BaCuScTeS2 in Cmcm was studied in r2SCAN+rVV10, where its formation energy equals -1.65 eV/atom.